orthorhombic CdHgSSe(100) slab (Pmn2$_{1}$), 8.5 Å thick / HISS (remark: doubtful: it includes the strain energy of another functional's geometry) / γ$_{surf}$ 0.25 J m⁻²
monoclinic GaAlS$_{2}$Se(010) slab (Cm), 9.3 Å thick / WC (remark: doubtful: it includes the strain energy of another functional's geometry) / γ$_{surf}$ 0.54 J m⁻²
beta-silver gallium oxide(010) slab, 3.5 Å thick / DFT-PBEsol / γ$_{surf}$ 0.93 J m⁻²
rhombohedral neodymium oxyfluoride(0001) slab (R$\bar{3}$m), 6.5 Å thick / PET-OMat-S+D3(BJ) (machine-learned potential) / γ$_{surf}$ 1.13 J m⁻²